DFT results

anatase polymorph of TiO₂ doped substitutionally with 1 Lu (for Ti) and interstitially with 1 H per 8 formula units, lowest-energy ordering found, mechanically free, monoclinic Cm, ideal anatase axes chosen so that a ≤ b / GGA-PBEsol (remark: not checked against measurements) / a 3.779 Å / b 3.808 Å / length of lattice vector c 9.906 Å / Vf.u. 35.63 Å³ / maximum deviation from 90° of the angles between lattice vectors 0.3 degrees
wurtzite GaN co-doped with Mg on 4.17% of cation sites and O on 4.17% of anion sites, stress-free, Ga₄₆Mg₂N₄₆O₂ SQS supercell, one configuration / r²SCAN (remark: not checked against measurements) / lattice constant a 3.190 Å / unit-cell dimension along the c axis 5.187 Å
wurtzite AlN with 16.7% In on the cation sublattice, the In atoms filling neighboring basal planes in turn, σ = 0, Al₄₀In₈N₄₈ supercell / HSE (remark: not checked against measurements) / lattice constant a 3.171 Å / unit-cell dimension along the c axis 5.122 Å
Y,Ta-codoped polar orthorhombic Hf₀.₅Zr₀.₅O₂ (Pca2₁) with 12.5% Y and 12.5% Ta on the cation sites, stress-free, Hf₁₂Zr₁₂Y₄Ta₄O₆₄ SQS supercell, one configuration / GGA-PBEsol (remark: not checked against measurements) / lattice constant a 5.253 Å / lattice parameter b 5.052 Å / unit-cell dimension along the c axis 5.077 Å
layered h-GaN (constrained flat) doped with 2.08 cat.% Zn and with O on 2.08% of the anion sites, stress-free, Ga₄₇ZnN₄₇O SQS supercell, one configuration / r²SCAN (remark: not checked against measurements) / lattice constant a 3.303 Å / unit-cell dimension along the c axis 4.753 Å
dysprosium-doped HfO₂ in the polar Pca2_1 phase, Dy on 12.5% of cation sites with compensating V_O on 3.12% of O sites, stress-free, Hf₂₈Dy₄O₆₂ SQS supercell, one configuration / r²SCAN+rVV10 (remark: not checked against measurements) / lattice constant a 5.248 Å / lattice parameter b 5.059 Å / unit-cell dimension along the c axis 5.111 Å
anatase polymorph of TiO₂ with 1 Sr and 2 Ta incorporated substitutionally at Ti sites for every 16 formula units, most stable of the configurations tested, unstressed, C2 space group, axes in the ideal anatase setting with a ≤ b / GGA-PBEsol (remark: not checked against measurements) / a 3.790 Å / b 3.790 Å / length of lattice vector c 10.121 Å / Vf.u. 36.34 Å³ / maximum deviation from 90° of the angles between lattice vectors 0.2 degrees
lanthanum-doped Hf₀.₅Zr₀.₅O₂ in the polar Pca2_1 phase, La on 6.25% of cation sites with compensating V_O on 1.56% of O sites, (111) growth plane, 0% biaxial strain, disorder represented by a single quasi-random Hf₁₅Zr₁₅La₂O₆₃ supercell / r²SCAN+rVV10 (remark: not checked against measurements) / lattice constant a 5.277 Å / lattice parameter b 5.068 Å / unit-cell dimension along the c axis 5.114 Å
lanthanum-doped wurtzite Al₀.₆₇Sc₀.₃₃N (8.33% of cation sites), stress-free, Al₂₈Sc₁₆La₄N₄₈ SQS supercell, one configuration / HSE (remark: not checked against measurements) / lattice constant a 3.332 Å / unit-cell dimension along the c axis 5.097 Å
rutile TiO₂ supercell (8 formula units) with 1 Si substituting for Ti, 0% biaxially strained (001) layer, C2/m symmetry, axes in the ideal rutile setting, a ≤ b / GGA-PBEsol (remark: not checked against measurements) / a 4.551 Å / b 4.551 Å / length of lattice vector c 2.913 Å / Vf.u. 30.16 Å³ / maximum deviation from 90° of the angles between lattice vectors 0.3 degrees
magnesium-doped wurtzite ZnS (8.33% of cation sites), stress-free, Zn₄₄Mg₄S₄₈ SQS supercell, one configuration / r²SCAN (remark: not checked against measurements) / lattice constant a 3.824 Å / unit-cell dimension along the c axis 6.267 Å
Hf₂Cd (space group I4/mmm, #139) / GGA-PBEsol / a 3.042 Å / length of lattice vector c 13.577 Å [observed: a = 3.27, c = 11.88 Å (MoSi2 type)]